First-principles data

Compound; Symmetry; Method; Remark; Result; measured
manganese iron rhodium silicide MnFeRhSi; F-43m, cubic; r²SCAN; -; "optical absorption per unit volume of a small spherical particle in water between 400 and 700 nm 11 μm²/μm³; optical absorption per unit volume of a small spherical particle in water between 700 and 1350 nm 5.1 μm²/μm³"; -
Ta-Nb-Pt compound Ta6Nb5Pt; Immm, orthorhombic; r²SCAN; -; "L* 81; color coordinate a* 2; CIELAB b* (+ yellow, − blue) 5; C*_ab 5"; -
Rb3HoSb2Te6; C2/m, monoclinic; r2SCAN+rVV10 shifted to the HSE06 gap; -; "refractive index in the long-wavelength limit 3.15; electronic part of the relative permittivity (ε_el) 9.93; index of refraction at 589 nm 5.28; optical anisotropy Δn in the long-wavelength limit 0.461; birefringence value (Δn) at λ = 589 nm 2.681; lowest photon energy with direct absorption coefficient α_dir ≥ 1 μm⁻¹ 2.04 eV"; -
Y-Sc compound YSc2; Cmcm, orthorhombic; r²SCAN; -; "number of electrons in occupied 4d states per Y atom 2.3; occupied Y 4d band centre relative to E_F -1.09 eV; number of electrons in occupied 3d states per Sc atom 1.7; occupied Sc 3d band centre relative to E_F -0.89 eV"; -
cesium palladium chloride Cs2PdCl4; P4/mmm, tetragonal; r2SCAN+rVV10 shifted to the HSE06 gap; -; "ordinary refractive index at 589 nm 1.77; refractive index n in the crystallographic c direction at λ = 589 nm 1.60"; Cs2PdCl4 (phase not stated): refractive index = 1.72 (at 589 nm, in the basal plane), refractive index = 1.56 (at 589 nm, along c)
Sr-Zn-Ga compound SrZn3Ga2; C2/m, monoclinic; r²SCAN; -; "optical absorption per unit volume of a small spherical particle in water between 400 and 700 nm 12 μm²/μm³; optical absorption per unit volume of a small spherical particle in water between 700 and 1350 nm 4.8 μm²/μm³"; -
Ti-Pd-Ag-In compound TiPdAgIn; F-43m, cubic; r²SCAN; -; "L* 71; color coordinate a* -2; CIELAB b* (+ yellow, − blue) -4; C*_ab 4"; -
Rb2GdYO4; P-3m1; r²SCAN; -; "number of electrons in occupied 4d states per Y atom 1.2; normalized first moment of the occupied Y 4d projected density of states about the VBM -1.72 eV; number of electrons in occupied 2p states per O atom 5.1; normalized first moment of the occupied O 2p projected density of states about the VBM -1.23 eV"; -
Ir-Zn compound Ir7Zn; Fm-3m, cubic; r²SCAN; -; "L* 89; color coordinate a* 0.00; CIELAB b* (+ yellow, − blue) 1; C*_ab 1"; -
Y6FeSn2; P-62m; r²SCAN; -; Fermi-level DOS including spin-orbit effects 0.33 per eV per atom; -
CaMnPH; P4/nmm; r²SCAN; -; "in-plane (ab) electron effective mass 1.5 m₀; conduction-band effective mass along c 1.6 m₀"; -
LaMg4Rh2; P42/mnm; r²SCAN; metallic, and in good metals electrons carry most of the heat; "Pugh's ratio B/G 2.87; longitudinal sound velocity v_L 4.44 km s⁻¹; transverse sound velocity 2.16 km s⁻¹; average speed of sound 2.43 km s⁻¹; θ_Debye 265 K; minimum lattice thermal conductivity 0.65 W/mK"; -
K3ReTeO8; R3m; r²SCAN; -; "density-of-states mass of conduction electrons 29 m₀; N_C (300 K) 3.9e+21 cm^-3; splitting between the lowest and second-lowest conduction bands 0.00 eV; hole eff. mass 3.7 m₀; density-of-states mass m_d* for holes 5.5 m₀; effective density of states at the valence band edge at 300 K 3.2e+20 cm^-3"; -
barium platinum germanide BaPt5Ge3; Cmcm, orthorhombic; HSE; -; calculated bandgap energy 0.0 eV; -
ZrAu3Zn; C2/m; r²SCAN; -; "first-neighbor distance r(Au–Zn) 2.71 Å; first-neighbor distance r(Zr–Au) 2.85 Å"; -
ScAu4ZnAl2; R-3m; r²SCAN; -; "ε_1 at 633 nm -9.8; imaginary part of the dielectric function at 633 nm 15"; -
Fe3(BO3)2; Pnnm, orthorhombic; HSE; -; highest Fe on-site moment magnitude within atom-centered spheres 3.50 μ_B; -
lithium actinium neptunium oxide LiAcNpO5; C2/c, monoclinic; r2SCAN+U; -; "mean Bader atomic volume of lithium 3.2 Å3; mean Bader atomic volume of actinium 23.1 Å3; mean Bader atomic volume of neptunium 13.9 Å3; mean Bader atomic volume of oxygen 16.3 Å3"; -
magnesium cadmium tin fluoride MgCdSnF6; P312, trigonal; r²SCAN; -; "in-plane (ab) electron effective mass 0.68 m₀; conduction-band effective mass along c 0.66 m₀"; -
MnPO4·H2O; C2/c, monoclinic; r2SCAN+U; -; net spin moment 0.0 μB per atom; -
C20H38N2O8; P-1, triclinic; r2SCAN+rVV10; -; "24 component of the elastic stiffness tensor in Voigt notation -1.7 GPa; 25 component of the elastic stiffness tensor in Voigt notation 1.4 GPa; 26 component of the elastic stiffness tensor in Voigt notation 3.1 GPa; 34 component of the elastic stiffness tensor in Voigt notation 0.1 GPa; 35 component of the elastic stiffness tensor in Voigt notation -2.2 GPa; 36 component of the elastic stiffness tensor in Voigt notation -0.1 GPa"; -
Pd-Au compound PdAu3; I4/mmm, tetragonal; r²SCAN; -; bulk modulus 161 GPa; -
nickel palladium antimonide NiPd2Sb2; Ibam, orthorhombic; r²SCAN; -; "L* 81; color coordinate a* 2; CIELAB b* (+ yellow, − blue) 1; C*_ab 2"; -
Pt-Al-Sn compound Pt9Al2Sn; P4/mmm, tetragonal; r²SCAN; -; "first-neighbor distance r(Pt–Al) 2.74 Å; closest Pt–Pt contact distance 2.74 Å; first-neighbor distance r(Pt–Sn) 2.78 Å"; -